Simulation summary

With SevenNet-l3i5 (machine-learned potential), we obtain for TaIrNiZn (space group I-4m2) (remark: without LO-TO splitting) a highest optical phonon frequency at Γ of 179 cm⁻¹. With hybrid DFT (HSE06), we obtain for Zn$_3$Cd$_2$MgS$_6$ (space group P3m1) a computed direct gap E$_g$,dir of 2.682 eV. Calculations on C11b PdZr$_2$ (+3% [110]/[001] shear strain) with DFT (PBEsol) (remark: without LO-TO splitting) yield a highest optical phonon frequency at Γ of 229 cm⁻¹. With DFT (r2SCAN), we obtain for PdPtNiHf (space group Pmmm) an electron-phonon interaction constant lambda of 0.052 and a mean free path of electrons at room temperature of 62.29 nm. With hybrid DFT (HSE06), we obtain for RbCuS (space group P63/mmc) an atomic volume of 24 Å³/atom. Calculations on VTi$_2$GeSi$_5$ (space group C2) with hybrid DFT (HSE06) yield an atomic volume of 14 Å³/atom. With GFN1-xTB (tight binding), we obtain for Ir$_7$Ag (space group P4/mmm) (-1.5% (110) biaxial strain) a lowest ω$_{opt}$(Γ) (< 0 if imaginary) of 30.26 cm⁻¹. Calculations on InSeH (space group P1) with HSE06+D3(BJ) yield a computed direct gap E$_g$,dir of 2.397 eV. Calculations on ordered Zn$_{0.5}$Mg$_{0.5}$ (space group R$\bar{3}$m) with DFT-LDA (remark: doubtful) yield a Fermi-surface average of v$_F$ of 9.088 10⁵ m/s. With SevenNet-l3i5 (machine-learned potential), we obtain for WPt5Al4 (space group P4/mmm) an atomic volume of 15 Å³/atom. With SG4, we obtain for Sn5Ge4Si (space group Imm2) a computed band gap of 0.0 eV. With DFT (r2SCAN), we obtain for Rb2TaSCl5 (space group I4mm) (remark: doubtful) a direction-averaged hole mass m$_h$ (harmonic mean) of 1.712 m_e. With DFT (r2SCAN), we obtain for cubic Zr$_3$N$_4$ a lowest ω$_{opt}$(Γ) (< 0 if imaginary) of 126.6 cm⁻¹, a directionally averaged lattice thermal conductivity κ$_L$ at room temperature of 7.820 W m-1 K-1 and a Tr(κ$_L$)/3 at room temperature with zero isotopic mass variance of 7.944 W m-1 K-1. With hybrid DFT (HSE06), we obtain for PbRuTeO6 (space group P312) (at 10 GPa) a computed band gap of 1.7 eV. Calculations on InCu$_4$Lu (space group F$\bar{4}$3m) (+3.6% (001) biaxial strain) with HISS (remark: without LO-TO splitting) yield a highest optical phonon frequency at Γ of 248 cm⁻¹. With r2SCAN+D3(BJ), we obtain for Sn$_2$SiGeSe$_8$ (space group P$\bar{1}$) an atomic volume of 24 Å³/atom.